{"formula": "uncovered (0001) face of cobalt", "case": "surface Co atom (bonded to 9 Co, and to Cl of the adsorbate; 0.1 Å above the adsorbate-free surface's top heavy atom; one of 3 alike) beside reacted AlMe2Cl (split into CH3Al (on Co), CH3 (on Co) and Cl (on Co)), surface coverage 1.19 nm⁻²", "xc": "r2SCAN ΔSCF on r2SCAN+rVV10 geometries", "remark": "its lab check passed, but had no case like this; its calibration, in a metal, may not carry over; other products may be lower; about the mean of a spin-split line", "BE(Co 2p3/2) relative to the Fermi edge with single-line experimental calibration [eV]": 778.27}
{"formula": "clean RuAl(110) slab", "case": "F atom (bonded to C; one of 3 alike) of intact adsorbed CF3COOH, surface coverage 1.00 nm⁻²", "xc": "RPBE ΔSCF on r2SCAN+rVV10 geometries", "remark": "its lab check passed, but had no case like this", "BE(F 1s) relative to the Fermi edge with single-line experimental calibration [eV]": 687.71}
{"formula": "F⁻ formation from gaseous CaF2 by electron-induced ion-pair dissociation, leaving CaF⁺", "xc": "r2SCAN-D4//ωB97X-D3(BJ)", "remark": "not checked against measurements", "reaction threshold energy from thermochemistry at 0 K [eV]": 8.43}
{"formula": "decomposition of surface-bound BHF to surface-bound BH and fluorine adatom on Ir(211)", "xc": "harmonic transition-state theory on optB88-vdW//rev-vdW-DF2", "remark": "the same calculation in rev-vdW-DF2 missed its lab check on barriers", "log10 k_fwd (s⁻¹) at 200 °C": 2.6, "log10 k_fwd (s⁻¹) at 300 °C": 4.3, "log10 k_fwd (s⁻¹) at 400 °C": 5.4, "log10 k_b (s⁻¹ per site, unit coverages) at 300 °C": 4.4}
{"formula": "low-density amorphous structure of InGaZnO4 at 5.53 grams per cubic centimetre", "case": "In atom (bonded to 5 O; 3.93 Å from the defect) at an O vacancy (charge +2; the missing O was bonded to 3 Ga and 1 Zn; nearest metals Ga at 2.1 Å, Zn at 2.3 Å, Ga at 2.4 Å, Ga at 2.4 Å and Ga at 3.1 Å)", "xc": "r2SCAN", "remark": "not checked against measurements; a learned potential made the glass; without the cell's charged background, about 0.2 eV higher per unit of positive charge; with the core hole its sign may differ", "In 1s BE shift (initial state only) vs. mean In BE of the defect-free film [eV]": -0.03, "initial-state In 1s core-level binding energy shift relative to the same atom in the defect-free structure [eV]": 0.36}
{"formula": "SiCl4* → SiCl3* + Cl* on Si-terminated TiSi(210) (b < c < a)", "xc": "rev-vdW-DF2", "length of the breaking Cl-Si bond in the transition state [Å]": 2.11, "modulus of the imaginary harmonic frequency of the transition structure on a rigid slab [cm^-1]": 90, "transition-state net Bader charge of the adsorbate [e]": -0.20, "ZPE correction to the forward barrier [eV]": -0.02}
{"formula": "an adlayer of Me-amd on Al/Co-terminated CoAl(110)", "case": "1.6 nm² cell, Me-amd: N,N'-dimethylacetamidinate", "xc": "rev-vdW-DF2", "remark": "the surface itself rearranges; a forced packing, past saturation; the program warned about an electronic state", "work function of the adsorbate-covered surface at 4.4 per nm² [eV]": 2.58, "average QTAIM (Bader) charge per adsorbate at 4.4 nm⁻² [e]": -0.75}
{"formula": "*TiCl4 + *AlI2 → *AlClI2 + *TiCl3 on Al-terminated Al3Ti(110)", "xc": "harmonic transition-state theory on rev-vdW-DF2", "remark": "this method missed its lab check on barriers; the saddle has no imaginary mode on a rigid slab; the program warned about an electronic state", "log10 of the forward rate constant in site⁻¹ s⁻¹ at 200 °C and unit coverages": 8.1, "log10 of the forward rate constant in site⁻¹ s⁻¹ at 300 °C and unit coverages": 9.0, "log10 of the forward rate constant in site⁻¹ s⁻¹ at 400 °C and unit coverages": 9.6, "log10 k_b (s⁻¹ per site, unit coverages) at 300 °C": 10.8}
{"formula": "B1 ZrN", "case": "H incorporated on the N sublattice (H_N)", "xc": "PBEsol", "remark": "not checked against measurements", "ΔE_f at a hydrostatic volume change ΔV/V_0 = -1.5% [meV]": -4, "ΔE_f at a hydrostatic volume change ΔV/V_0 = +1.5% [meV]": -2, "formation energy shift under -2% in-plane biaxial strain on (001) [meV]": -59, "formation energy shift under +2% in-plane biaxial strain on (001) [meV]": -47, "change in defect formation energy at -1% strain under uniaxial stress along [100] [meV]": -9, "change in defect formation energy at +1% strain under uniaxial stress along [100] [meV]": -8}
{"formula": "Si–N bond cleavage in Si(NH2)2F-NHSiH3 (silicon nitride cluster model) via acid hydrolysis with aqueous H3O⁺", "case": "2 additional explicit H₂O, etchant at 1 mol L⁻¹, associative reaction path", "xc": "ωB97M-V/C-PCM//B3LYP-D4", "remark": "this method missed its lab check", "G(reactant complex) − G(separated reactants) at 25 °C [kJ/mol]": -23.4, "G(TS1) − G(separated reactants) for Si–O formation at 25 °C [kJ/mol]": -15.8, "free-energy difference at 25 °C (first intermediate, an adduct, minus separated reactants) [kJ/mol]": -27.8, "relative Gibbs energy of TS2 (3 H transfers, 25 °C, separated reactants = 0) [kJ/mol]": -15.4, "ΔG of the second intermediate vs. separated reactants (adduct, 25 °C) [kJ/mol]": -87.8, "Gibbs energy of the third activated complex (Si-O bond forming) minus the summed Gibbs energies of the individual reactants at 25 °C [kJ/mol]": -66.8}
{"formula": "Dy2O3", "sg": "No. 206", "case": "W incorporated on the Dy sublattice (W_Dy), site 8a, first coordination shell 6 × O, average site–O distance 2.28 Å", "xc": "DD-RSH-CAM", "nearest-neighbour W–O distance, charge state 0 [Å]": 2.17, "off-center displacement of W (charge state 0) [Å]": 0.00, "nearest-neighbour W–O distance, charge state -1 [Å]": 2.16, "off-center displacement of W (charge state -1) [Å]": 0.11}
{"formula": "gaseous InCl2(OPh)", "case": "name: dichloro(phenoxo)indium", "xc": "B2GP-PLYP-D3(BJ)//ωB97X-D3(BJ)", "remark": "not checked against measurements", "vertical ionization energy [eV]": 8.52, "ionization energy (adiabatic) [eV]": 8.02, "EA (vertical) [eV]": 1.13, "electron affinity (adiabatic) [eV]": 2.50, "vertical detachment energy of the anion [eV]": 3.48}
{"formula": "amorphous In-Ga-Zn oxide (In:Ga:Zn = 2:1:1)", "case": "In atom (neighbours O at 2.05, 2.13, 2.19, 2.24 and 2.36 Å; H at 1.91 Å; nearest metal Ga at 3.06 Å; 1.91 Å from the defect) at an O vacancy holding two H (charge 0; as two H on metals; the missing O was bonded to 3 In and 1 Zn; nearest metals In at 2.0 Å, In at 2.2 Å, In at 2.3 Å, Zn at 3.1 Å and Ga at 3.6 Å)", "xc": "HSE06 on r2SCAN geometries", "remark": "such values missed their lab check, which had only other elements; a learned potential made the glass", "¹¹⁵In nuclear quadrupole coupling constant (C_Q) [MHz]": 249, "quadrupolar asymmetry parameter η_Q": 0.82}
{"formula": "cubic zinc-blende AlN with 12.5% of the cations substituted by Zn and 4.17% by Mo", "case": "zero pressure, one Al40Zn6Mo2N48 SQS", "xc": "r2SCAN", "remark": "not checked against measurements", "a-axis lattice constant [Å]": 4.417}
{"formula": "H-ended Si(111), one H bonded to each top-layer Si atom", "case": "reaction Si-H* + Hf(NEtMe)4 → Si-Hf(NEtMe)3* + HNEtMe (ligand exchange on a hydrogen-ended surface), in-plane supercell area 1.15 nm²", "xc": "RPBE//r2SCAN+rVV10", "remark": "not checked against measurements", "adsorption energy before reaction (negative if bound) [eV]": 0.60, "reaction energy ΔE, separated reactants → separated products [eV]": 0.92, "reaction energy ΔE, separated reactants → separated products, at the most favorable site found [eV]": 0.59, "product-complex energy relative to the separated reactants (products adsorbed, not yet desorbed) [eV]": 1.71, "energy required to desorb the gaseous product [eV]": -0.79}
{"formula": "hydroxylated m-ZrO2(-111) with 4.5 bridging OH/nm²", "case": "reaction [C6H5N]H* + Hf(NMe2)4 → [C6H5N]Hf(NMe2)3* + HNMe2 (Hf(NMe2)4 = tetrakis(dimethylamido)hafnium) at a full inhibitor layer of aniline (bound by aniline + OH* → C6H6N* + H2O; 2.3 per nm²), less one molecule per cell,, surface cell area 1.33 nm², p = 10 Pa", "xc": "transition-state theory on optB88-vdW//r2SCAN+rVV10", "remark": "not checked against measurements; from a constrained structure, not a true saddle; the top may be a constrained point on the way into the layer; with estimated vibrations", "log10 of the net rate per site in s⁻¹ at 150 °C, ignoring competing reactions": 3.3, "log10 of the net rate per site in s⁻¹ at 250 °C, ignoring competing reactions": 1.3, "log10 of the net rate per site in s⁻¹ at 350 °C, ignoring competing reactions": -0.2}